[DD-PBE0] interstitial H in amorphous InGaZnO4 of low density (5.53 g/cm³), 168-atom sample no. 8, Fermi level at the conduction band minimum, against ½H2 (remark: a learned potential made the glass; the activation energy is too high, to judge by measurements): lowest formation energy plus long-range migration barrier (charge +1) = 0.90 eV
[DD-PBE0] interstitial H in amorphous In-Sn-Zn oxide (In:Sn:Zn = 4:1:1), mean over samples, Fermi level at the conduction band minimum, against ½H2 (remark: a learned potential made the glass; the activation energy is too high, to judge by measurements on In-Ga-Zn oxides): lowest formation energy plus long-range migration barrier (charge +1) = 0.06 eV
[HSE06 (relaxed in HSE06)] H interstitial in amorphous In-Zn-O (In:Zn = 1:3), 153-atom sample no. 3, Fermi level at the conduction band minimum, against ½H2 (remark: a learned potential made the glass; the activation energy is too high, to judge by measurements): lowest formation energy plus long-range migration barrier (charge +1) = -0.15 eV
[HSE06] H interstitial in amorphous In-Ga-O (In:Ga = 1:1), 180-atom sample no. 7, Fermi level at the conduction band minimum, against ½H2 (remark: a learned potential made the glass; the activation energy is too high, to judge by measurements): lowest formation energy plus long-range migration barrier (charge +1) = 0.30 eV
[HISS] H interstitial in amorphous SnO2, 156-atom sample no. 5, Fermi level at the conduction band minimum, against ½H2 (remark: a learned potential made the glass; the activation energy is too high, to judge by measurements on In-Ga-Zn oxides): lowest formation energy plus long-range migration barrier (charge +1) = -0.17 eV
[HSE06] interstitial hydrogen in amorphous indium silicon zinc oxide (In:Si:Zn = 3:1:2), 145-atom sample no. 4, Fermi level at the conduction band minimum, against ½H2 (remark: a learned potential made the glass; the activation energy is too high, to judge by measurements on In-Ga-Zn oxides): lowest formation energy plus long-range migration barrier (charge +1) = 0.24 eV
[HISS] H interstitial in amorphous In-Ga-O (In:Ga = 2:1), 180-atom sample no. 5, Fermi level at the conduction band minimum, against ½H2 (remark: a learned potential made the glass; the activation energy is too high, to judge by measurements): lowest formation energy plus long-range migration barrier (charge +1) = 0.34 eV
[HSE06 (relaxed in HSE06)] interstitial hydrogen in amorphous indium tungsten zinc oxide (In:W:Zn = 3:1:2), mean over samples, Fermi level at the conduction band minimum, against ½H2 (remark: a learned potential made the glass; the activation energy is too high, to judge by measurements on In-Ga-Zn oxides): lowest formation energy plus long-range migration barrier (charge +1) = 0.65 eV
[HSE06] H interstitial in amorphous In-Sn-O (In:Sn = 5:1), 155-atom sample no. 6, Fermi level at the conduction band minimum, against ½H2 (remark: a learned potential made the glass; the activation energy is too high, to judge by measurements on In-Ga-Zn oxides): lowest formation energy plus long-range migration barrier (charge +1) = -0.48 eV
[HSE06] interstitial H in amorphous In2O3, 180-atom sample no. 7, Fermi level at the conduction band minimum, against ½H2 (remark: a learned potential made the glass; the activation energy is too high, to judge by measurements): lowest formation energy plus long-range migration barrier (charge +1) = -0.30 eV
[HSE06] H interstitial in amorphous In-Si-O (In:Si = 14:1), 152-atom sample no. 2, Fermi level at the conduction band minimum, against ½H2 (remark: a learned potential made the glass; the activation energy is too high, to judge by measurements on In-Ga-Zn oxides): lowest formation energy plus long-range migration barrier (charge +1) = -0.21 eV
[HSE06 (relaxed in HSE06)] H interstitial in amorphous In-Ti-O (In:Ti = 5:1), mean over samples, Fermi level at the conduction band minimum, against ½H2 (remark: a learned potential made the glass; the activation energy is too high, to judge by measurements on In-Ga-Zn oxides): lowest formation energy plus long-range migration barrier (charge +1) = 0.28 eV
[HSE06] H interstitial in amorphous In-Ga-O (In:Ga = 1:2), 180-atom sample no. 8, Fermi level at the conduction band minimum, against ½H2 (remark: a learned potential made the glass; the activation energy is too high, to judge by measurements): lowest formation energy plus long-range migration barrier (charge +1) = 0.57 eV